{"formula": "ScPtGe", "sg": "Pnma", "case": "neutral Sc interstitial, 24-atom cell, from the pure elements", "xc": "PBEsol", "remark": "doubtful: the cell, or its vacuum, may be too small for this result", "formation energy [eV]": 2.1}
{"formula": "ordered Cd0.75Zn0.25Se0.5Te0.5", "sg": "R3m, #160", "case": "neutral Cd monovacancy (next to 3 Se and 1 Te), 32-atom host supercell, chemical potentials taken from the elemental phases", "xc": "PBEsol", "formation energy [eV]": 2.9}
{"formula": "InAl5Sb6", "sg": "Pm", "case": "neutral Al interstitial, 24-atom cell, from the pure elements", "xc": "PBEsol+D3(BJ)", "remark": "doubtful: it includes the strain energy of another functional's geometry", "formation energy [eV]": 2.0}
{"formula": "CaLa2InO", "sg": "P4/mmm, #123", "case": "neutral In-on-La antisite defect, 30-atom host supercell, chemical potentials taken from the elemental phases", "xc": "HSE06", "remark": "doubtful: it includes the strain energy of another functional's geometry", "formation energy [eV]": 1.6}
{"formula": "CaPt2AlGe", "sg": "P4/nmm, #129", "case": "neutral Ge-on-Al antisite defect, 30-atom host supercell, chemical potentials taken from the elemental phases", "xc": "r2SCAN+SOC", "remark": "doubtful: it includes the strain energy of another functional's geometry", "formation energy [eV]": 0.7}
{"formula": "Ca2Pd3AuSi4", "sg": "P-4m2, #115", "case": "neutral Pd monovacancy (site 3 of 3), 40-atom host supercell, chemical potentials taken from the elemental phases", "xc": "HSE06", "remark": "doubtful: it includes the strain energy of another functional's geometry", "formation energy [eV]": 2.1}
{"formula": "Ba3Pd4Au4", "sg": "I-42m, #121", "case": "neutral N interstitial defect, 33-atom host supercell, chemical potentials taken from the elemental phases", "xc": "HSE06", "remark": "doubtful: it includes the strain energy of another functional's geometry", "formation energy [eV]": 1.9}
{"formula": "HfSeTe", "sg": "C2/m, #12", "case": "neutral H interstitial defect, 36-atom host supercell, chemical potentials taken from the elemental phases", "xc": "r2SCAN+D3(BJ)", "formation energy [eV]": 1.0}